Calculated properties

Calculations on a neutral lutetium monovacancy (VLu) (8-fold site) in Lu5 Si3 (space group P63/mcm) (simulation box of 32 atoms) with r2SCAN yield a mean outward NN displacement Δr around the defect of 0.010 Å and a largest displacement magnitude among host-lattice atoms of 0.186 Å. Calculations on a neutral silicon-on-germanium antisite defect (SiGe) (site 2 of 2) in C3 Ge2 Si4 Sn1 (space group P3m1) (simulation box of 30 atoms) with r2SCAN yield a mean outward NN displacement Δr around the defect of -0.029 Å and a largest displacement magnitude among host-lattice atoms of 0.030 Å. With HSE06, we obtain for a neutral tellurium monovacancy (VTe) (site 7 of 7) in Cd6 Te7 Zn1 (space group R3m) (simulation box of 42 atoms) a mean outward NN displacement Δr around the defect of -0.390 Å and a largest displacement magnitude among host-lattice atoms of 0.794 Å. Calculations on a neutral chlorine-on-iodine antisite defect (ClI) (site 1 of 2) in ordered TiCl1.5I1.5 (space group Amm2) (simulation box of 32 atoms) with rVV10 yield a mean outward NN displacement Δr around the defect of 0.036 Å and a largest displacement magnitude among host-lattice atoms of 0.088 Å. With r2SCAN, we obtain for a neutral rubidium monovacancy (VRb) in ordered Cs0.5Rb0.5S (space group Imm2) (simulation box of 32 atoms) a mean outward NN displacement Δr around the defect of 0.324 Å and a largest displacement magnitude among host-lattice atoms of 0.435 Å. With r2SCAN, we obtain for a neutral yttrium monovacancy (VY) in S1 Si1 Y2 (space group I41/amd) (simulation box of 32 atoms) a mean outward NN displacement Δr around the defect of 0.001 Å and a largest displacement magnitude among host-lattice atoms of 0.152 Å. With PBEsol, we obtain for a neutral Mn-on-Co antisite (next to 2 Co and 10 Mn) in Mn5Co3 (space group Cmmm) (32-atom cell) (remark: doubtful) a mean outward NN displacement Δr around the defect of 0.006 Å and a largest displacement magnitude among host-lattice atoms of 0.033 Å. With r2SCAN, we obtain for a neutral hafnium monovacancy (v_Hf) (site 2 of 2) in C5 Hf4 V1 (space group R-3m) (simulation box of 30 atoms) a mean outward NN displacement Δr around the defect of 0.117 Å and a largest displacement magnitude among host-lattice atoms of 0.142 Å. With PBEsol, we obtain for a neutral mercury-on-selenium antisite defect (HgSe) in ordered Cd0.75Hg0.25S0.75Se0.25 (space group Amm2) (simulation box of 32 atoms) a mean outward NN displacement Δr around the defect of 0.194 Å and a largest displacement magnitude among host-lattice atoms of 0.300 Å. Calculations on a neutral silver monovacancy (VAg) in Ag1 La4 Mg3 (space group P4/mmm) (simulation box of 32 atoms) with r2SCAN yield a mean outward NN displacement Δr around the defect of -0.036 Å and a largest displacement magnitude among host-lattice atoms of 0.097 Å. With r2SCAN, we obtain for a neutral carbon monovacancy (VC) (site 1 of 5) in C5 Si3 Ta1 Ti1 (space group P3m1) (simulation box of 40 atoms) a mean outward NN displacement Δr around the defect of -0.139 Å and a largest displacement magnitude among host-lattice atoms of 0.207 Å. With r2SCAN, we obtain for a neutral zirconium-on-hafnium antisite defect (ZrHf) in Co6 Hf2 Si6 Zr1 (space group C2/m) (simulation box of 30 atoms) a mean outward NN displacement Δr around the defect of 0.004 Å and a largest displacement magnitude among host-lattice atoms of 0.010 Å. Calculations on a neutral tellurium monovacancy (VTe) (site 2 of 6) in Cd3 Hg1 Te6 Zn2 (space group P1) (simulation box of 36 atoms) with HSE06 yield a mean outward NN displacement Δr around the defect of -0.166 Å and a largest displacement magnitude among host-lattice atoms of 2.087 Å. Calculations on a neutral molybdenum-on-niobium antisite defect (MoNb) (site 2 of 2) in Mo1 Nb2 S8 Ta1 (space group Pmm2) (simulation box of 24 atoms) with r2SCAN+D3(BJ) yield a mean outward NN displacement Δr around the defect of -0.035 Å and a largest displacement magnitude among host-lattice atoms of 0.085 Å. Calculations on a neutral zinc monovacancy (VZn) in Au5 Pd2 Zn1 (space group Pbam) (simulation box of 32 atoms) with r2SCAN yield a mean outward NN displacement Δr around the defect of -0.010 Å and a largest displacement magnitude among host-lattice atoms of 0.078 Å. Calculations on a neutral bismuth monovacancy (VBi) (site 2 of 5) in Bi10 Te3 (space group R-3m) (simulation box of 52 atoms) with r2SCAN+D3(BJ) yield a mean outward NN displacement Δr around the defect of -0.262 Å and a largest displacement magnitude among host-lattice atoms of 0.448 Å.